1. low-density a-InGaZnO<sub>4</sub> model with ρ = 4.75 g·cm⁻³, O atom (bonded to 2 In and 1 Ga; 3.06 Å from the defect) at an O vacancy holding one H (charge -1; as H on metal; the missing O was bonded to 1 In, 2 Ga and 1 Zn; nearest metals Ga at 1.9 Å, Ga at 2.2 Å, In at 2.3 Å, Ga at 2.9 Å and Zn at 3.0 Å): LAK on r²SCAN geometries (remark: such values missed their lab check; a learned potential made the glass; metals trap two of the electrons, and in HSE06 such forms are almost never as stable as charge +1) C_Q(¹⁷O) 5.70 MHz